monoclinic AlNbO4, (100) facet, 11.6 Å film; DFT (PBE) (remark: doubtful: it includes the strain energy of another functional's geometry); surface formation energy 1.35 J/m²
SnO2 (P3221), (0001) surface, 12.8 Å film; r2SCAN meta-GGA (remark: doubtful: it includes the strain energy of another functional's geometry); surface formation energy 0.29 J/m²